Computed values

Calculations on a nearest-neighbor H(i)–W(Hf) pair in ordered Hf0.5Zr0.5O2 [Pc, No. 7] (spin state with total moment 1 μB for defect charge +2 and 2 μB for defect charge +1, metastable form of the defect at charge +1) with r2SCAN (remark: the pair isn't bound at some charges; the host also self-traps holes; such energies were too low in their lab check) yield a vertical emission energy for recombination of a valence band hole with the defect in charge state +1 of 1.77 eV and an E_opt (vertical), hole photoionization to the valence band from charge +2 of 3.46 eV.
With r2SCAN, we obtain for a nearest-neighbor V(Al)–Ca(Al) pair in AlN (total magnetic moment 2 μB for q = +2 and 1 μB for q = +1) (remark: the same atoms are lower as another defect; such energies were too low in their lab check) a photon energy of vertical emission on electron capture at charge +2, if radiative of 4.22 eV and an E_opt (vertical), hole photoionization to the valence band from charge +2 of 0.69 eV.
With DD-r²SCAN, we obtain for a nearest-neighbor F(i)–Li(Zn) pair in InGaZnO4 [P2/m, No. 10] (ordered cations, spin moment of 2 μB in the 0 charge state and 1 μB in the -1 charge state) (remark: the same atoms are lower as another defect; such values missed their lab check) a photon energy of vertical emission on electron capture at charge 0, if radiative of 0.99 eV and an E_opt (vertical), hole photoionization to the valence band from charge 0 of 3.10 eV.
Calculations on Co(Ti) in anatase (TiO2) (spin state with total moment 3 μB for defect charge 0 and 4 μB for defect charge -1, metastable form of the defect at charge 0) with DD-r²SCAN (remark: the same atoms are lower as another defect; a lower electronic state was found; the host also self-traps holes; such values missed their lab check) yield a vertical emission energy for recombination of a valence band hole with the defect in charge state -1 of 0.09 eV and an E_opt (vertical), hole photoionization to the valence band from charge 0 of 2.14 eV.
Calculations on Rh(Mg) in MgO (total magnetic moment 1 μB for q = +2 and 0 μB for q = +1) with r2SCAN (remark: such energies were too low in their lab check) yield a photon energy of vertical emission on electron capture at charge +2, if radiative of 4.56 eV and an E_opt (vertical), hole photoionization to the valence band from charge +2 of 1.13 eV.
With HISS, we obtain for Ir(Zr) in monoclinic ZrO2 [P2_1/c, No. 14] (total magnetic moment 1 μB for q = -4 and 0 μB for q = -5) (remark: it has rearranged away from the named sites; one charge is never the lowest (negative U); the host also self-traps holes; such values missed their lab check) a vertical emission energy for recombination of a valence band hole with the defect in charge state -5 of 4.12 eV.
Calculations on P(O) in monoclinic Ga2O3 (O site type: 3 × Ga at mean 1.91 Å, spin polarization 1 μB at q = 0 and 0 μB at q = -1) with DD-r²SCAN (remark: one charge is never the lowest (negative U); such values missed their lab check) yield a photon energy of vertical emission on electron capture at charge 0, if radiative of 0.77 eV and a vertical optical ionization energy, electron to the conduction band, initial charge state -1 of 3.15 eV.
Calculations on W(Al) in corundum (Al2O3) (total magnetic moment 0 μB for q = +3 and 1 μB for q = +2) with HISS (remark: a lower state was found; such values missed their lab check) yield a photon energy of vertical emission on electron capture at charge +3, if radiative of 5.43 eV, a vertical optical ionization energy, electron to the conduction band, initial charge state +2 of 8.07 eV, a vertical emission energy for recombination of a valence band hole with the defect in charge state +2 of 1.38 eV and an E_opt (vertical), hole photoionization to the valence band from charge +3 of 4.01 eV.
Calculations on a nearest-neighbor C(Si)–C(Si) pair in beta-Si3N4 [P6_3/m, No. 176] (spin state with total moment 1 μB for defect charge -1 and 0 μB for defect charge -2, metastable form of the defect at charge -1) with HSE06 (remark: one charge is never the lowest (negative U); such energies were too low in their lab check) yield a photon energy of vertical emission on electron capture at charge -1, if radiative of 3.45 eV, a vertical optical ionization energy, electron to the conduction band, initial charge state -2 of 5.04 eV, a vertical emission energy for recombination of a valence band hole with the defect in charge state -2 of 0.73 eV and an E_opt (vertical), hole photoionization to the valence band from charge -1 of 2.31 eV.
With HISS, we obtain for Sc(C) in cubic diamond (C) (total magnetic moment 0 μB for q = +1 and 1 μB for q = 0) (remark: the spin is unsure; may be a broken-symmetry spin state; such values missed their lab check) a photon energy of vertical emission on electron capture at charge +1, if radiative of 4.67 eV, a vertical optical ionization energy, electron to the conduction band, initial charge state 0 of 5.19 eV, a vertical emission energy for recombination of a valence band hole with the defect in charge state 0 of 0.83 eV and an E_opt (vertical), hole photoionization to the valence band from charge +1 of 1.35 eV.
With DD-r²SCAN, we obtain for V(Be) in α-BeO (total magnetic moment 3 μB for q = +1 and 2 μB for q = 0) (remark: such values missed their lab check) a photon energy of vertical emission on electron capture at charge +1, if radiative of 8.06 eV, a vertical optical ionization energy, electron to the conduction band, initial charge state 0 of 10.70 eV, a vertical emission energy for recombination of a valence band hole with the defect in charge state 0 of 1.01 eV and an E_opt (vertical), hole photoionization to the valence band from charge +1 of 3.65 eV.
Calculations on a nearest-neighbor H(i)–V(C) pair in 4H-SiC (k configuration on the C sublattice, M(q = +1) = 0 μ_B, M(q = 0) = 1 μ_B) with HSE06 (remark: such energies were too low in their lab check) yield a photon energy of vertical emission on electron capture at charge +1, if radiative of 0.75 eV, a vertical optical ionization energy, electron to the conduction band, initial charge state 0 of 1.62 eV, a vertical emission energy for recombination of a valence band hole with the defect in charge state 0 of 1.52 eV and an E_opt (vertical), hole photoionization to the valence band from charge +1 of 2.39 eV.
With HISS, we obtain for a nearest-neighbor H(i)–Mg(Ga) pair in GaAs (spin state with total moment 1 μB for defect charge -1 and 0 μB for defect charge -2, metastable form of the defect at charge -1) (remark: one charge is never the lowest (negative U); the pair isn't bound at some charges; such values missed their lab check) a photon energy of vertical emission on electron capture at charge -1, if radiative of 0.90 eV and an E_opt (vertical), hole photoionization to the valence band from charge -1 of 0.82 eV.
With HSE06, we obtain for F on O's site next to Ti on Hf's site in monoclinic HfO2 [P21/c] (on the O site with 3 Hf neighbours at a mean 2.08 Å, net spin 0 μB at charge +1 and 1 μB at charge 0, in a metastable form at charge 0) (remark: the host also self-traps holes; such energies were too low in their lab check) a vertical emission energy for recombination of a valence band hole with the defect in charge state 0 of 2.28 eV and an E_opt (vertical), hole photoionization to the valence band from charge +1 of 4.47 eV.
Calculations on a nearest-neighbor P(N)–Ca(Ga) pair in GaN (spin state with total moment 1 μB for defect charge +2 and 0 μB for defect charge +1, metastable form of the defect at charge +1) with r2SCAN (remark: it has rearranged away from the named sites; one charge is never the lowest (negative U); such energies were too low in their lab check) yield a photon energy of vertical emission on electron capture at charge +2, if radiative of 1.42 eV and an E_opt (vertical), hole photoionization to the valence band from charge +2 of 0.95 eV.
With DD-r²SCAN, we obtain for a vacancy of Al in zinc-blende AlAs [F-43m] (net spin 2 μB at charge -1 and 1 μB at charge -2) (remark: the spin is unsure; such values missed their lab check) a photon energy of vertical emission on electron capture at charge -1, if radiative of 0.87 eV, a vertical optical ionization energy, electron to the conduction band, initial charge state -2 of 1.46 eV, a vertical emission energy for recombination of a valence band hole with the defect in charge state -2 of 0.89 eV and an E_opt (vertical), hole photoionization to the valence band from charge -1 of 1.48 eV.
Calculations on Sb(Y) in cubic Y2O3 [Ia-3, No. 206] (Y site type: 6 × O at mean 2.28 Å, spin polarization 0 μB at q = +2 and 1 μB at q = +1) with HSE06 (remark: one charge is never the lowest (negative U); such energies were too low in their lab check) yield a photon energy of vertical emission on electron capture at charge +2, if radiative of 0.73 eV and a vertical optical ionization energy, electron to the conduction band, initial charge state +1 of 3.68 eV.
Calculations on Pt(Ge) in rutile GeO2 [P4_2/mnm, No. 136] (total magnetic moment 1 μB for q = +1 and 0 μB for q = 0) with DD-r²SCAN (remark: such values missed their lab check) yield a photon energy of vertical emission on electron capture at charge +1, if radiative of 3.30 eV, a vertical optical ionization energy, electron to the conduction band, initial charge state 0 of 4.80 eV, a vertical emission energy for recombination of a valence band hole with the defect in charge state 0 of 0.20 eV and an E_opt (vertical), hole photoionization to the valence band from charge +1 of 1.70 eV.
Calculations on V(Zr) in zircon-type ZrSiO4 (spin state with total moment 0 μB for defect charge 0 and 1 μB for defect charge -1, metastable form of the defect at charge -1) with HISS (remark: a lower electronic state was found; one charge is never the lowest (negative U); such values missed their lab check) yield a photon energy of vertical emission on electron capture at charge 0, if radiative of 0.58 eV and an E_opt (vertical), hole photoionization to the valence band from charge 0 of 6.84 eV.
With DD-r²SCAN, we obtain for P on Si's site next to interstitial O in α-quartz SiO2 [P3221] (net spin 0 μB at charge +1 and 1 μB at charge 0, in a metastable form at charge 0) (remark: a lower electronic state was found; such values missed their lab check) a photon energy of vertical emission on electron capture at charge +1, if radiative of 0.56 eV and an E_opt (vertical), hole photoionization to the valence band from charge +1 of 10.02 eV.
With HSE06, we obtain for N(O) in cuprite (Cu2O) (total magnetic moment 1 μB for q = 0 and 0 μB for q = -1) (remark: such energies were too low in their lab check) a photon energy of vertical emission on electron capture at charge 0, if radiative of 1.30 eV, a vertical optical ionization energy, electron to the conduction band, initial charge state -1 of 1.46 eV, a vertical emission energy for recombination of a valence band hole with the defect in charge state -1 of 0.58 eV and an E_opt (vertical), hole photoionization to the valence band from charge 0 of 0.73 eV.
Calculations on a nearest-neighbor Al(Si)–Al(Si) pair in Si (total magnetic moment 0 μB for q = 0 and 1 μB for q = -1) with r2SCAN (remark: such energies were too low in their lab check) yield a photon energy of vertical emission on electron capture at charge 0, if radiative of 0.36 eV, a vertical optical ionization energy, electron to the conduction band, initial charge state -1 of 0.64 eV, a vertical emission energy for recombination of a valence band hole with the defect in charge state -1 of 0.14 eV and an E_opt (vertical), hole photoionization to the valence band from charge 0 of 0.41 eV.
Calculations on C on N's site in Si2N2O [Cmc21] (net spin 0 μB at charge +1 and 1 μB at charge 0) with r2SCAN (remark: a lower electronic state was found; one charge would lose its carrier to a band; such energies were too low in their lab check) yield a photon energy of vertical emission on electron capture at charge +1, if radiative of 5.42 eV and an E_opt (vertical), hole photoionization to the valence band from charge +1 of 0.21 eV.
With HISS, we obtain for a nearest-neighbor S(Ge)–C(Ge) pair in Ge (total magnetic moment 1 μB for q = +1 and 0 μB for q = 0) (remark: such values missed their lab check) a photon energy of vertical emission on electron capture at charge +1, if radiative of 0.41 eV, a vertical optical ionization energy, electron to the conduction band, initial charge state 0 of 0.72 eV, a vertical emission energy for recombination of a valence band hole with the defect in charge state 0 of 0.35 eV and an E_opt (vertical), hole photoionization to the valence band from charge +1 of 0.65 eV.